DFT results

ScFe2Pt9 in P4/mmm
functional: r2SCAN meta-GGA
magnetic moment: 0.00 μB/atom

CoPd3In2Se6 in P-3m1
functional: r2SCAN meta-GGA
magnetic moment: 0.00 μB/atom

V3AuN in Imma
functional: r2SCAN meta-GGA
magnetic moment: 0.00 μB/atom

CoRh in P4/mmm
functional: r2SCAN meta-GGA
magnetic moment: 1.51 μB/atom

Gd6TeO12 in R-3
functional: r2SCAN meta-GGA
magnetic moment: 0.00 μB/atom

FeZnAl2 in P4/mmm
functional: r2SCAN meta-GGA
magnetic moment: 0.00 μB/atom

Sc8RuBi2 in Immm
functional: r2SCAN meta-GGA
magnetic moment: 0.00 μB/atom

Sr2MnAs2 in Ibam
functional: r²SCAN+rVV10
magnetic moment: 0.00 μB/atom

C18H16MnN5O4 in P-1
functional: r²SCAN+rVV10
magnetic moment: 0.00 μB/atom

RbCu2OsCl8 in P-1
functional: r²SCAN+rVV10
magnetic moment: 0.00 μB/atom

CuPd2Br6 in C2/c
functional: r²SCAN+U+rVV10
magnetic moment: 0.00 μB/atom

La3GaC in C2/m
functional: r2SCAN meta-GGA
magnetic moment: 0.10 μB/atom